Simulation summary

DFT (r2SCAN) run on YMnAu4 (P4/mmm) finished: DOS(EF) = 0.30 per eV per atom
DFT (r2SCAN) run on Y4InSn3 (Pmm2, no. 25) finished: shear elastic modulus = 38.7 GPa, Young's modulus E = 97.5 GPa, Poisson's ratio ν = 0.26, mass per unit volume = 6.19 g cm⁻³, bulk modulus −V(∂P/∂V) = 68.2 GPa, A^U = 1.3
DFT (r2SCAN) run on magnesium germanium nitride (I-42d, no. 122) finished: CBM effective mass = 0.26 mₑ
r²SCAN+rVV10 run on LiPuSnCl6 (P-31c, no. 163) finished: formation energy per atom = -1.93 eV per atom
r²SCAN shifted to the HSE06 gap run on Sr2MgMoN4 (Pmmn) finished: n (E ∥ a, λ = 589 nm) = 2.44, refractive index for 589 nm light polarised parallel to the b-axis = 2.53, refractive index at 589 nm for light polarized along c = 2.44
DFT (r2SCAN) run on barium tetraphosphate (P-1, no. 2) finished: splitting of the top two valence bands = 0.00 eV
r²SCAN+U run on Cr5O9 (P-1) finished: Fermi-level DOS projected onto Cr 3d orbitals (per eV per Cr atom) = 0.34, Fermi-level DOS projected onto O 2p orbitals (per eV per O atom) = 0.19
DFT (r2SCAN) run on Ta3PdCu (I4mm, no. 107) finished: calculated E_gap = 0.00 eV